Computed values

## V3PO7 [R3m, No. 160]
PBEsol results
magnetic moment: 0.5 μB per atom

## SnSi3C2Ge2 [Pm]
LDA results
density of states within about 0.4 eV of the Fermi level: 0.080 states/eV per atom

## BaMgAl [P4/nmm, No. 129]
r2SCAN results
volume: 32 Å³ per atom

## RbKNa2Se2 [P4mm]
PET-OMat-S (machine-learned potential) results
volume: 31 Å³ per atom

## MgHfPtPd [F-43m, No. 216], neutral Pt_Mg defect, 32-atom supercell
PBEsol results
density of states within about 0.4 eV of the Fermi level: 0.541 states/eV per atom

## KTiPSe5 [C2/m, No. 12], (110) face, 13.5 Å thick film
HSE06 results
surface energy: 0.3 J/m²

## K2MnF5 (potassium pentafluoromanganate(III)) [P4/mmm, No. 123]
optB88-vdW+U+SOC results
remark: not the ground state
largest spin moment on one atom: 3.829 μB
largest orbital moment on one atom, in size: 0.034 μB

## CaZnGa3 [I4mm], (100) surface, 8.3 Å film
HSEsol results
work function: 4.1 eV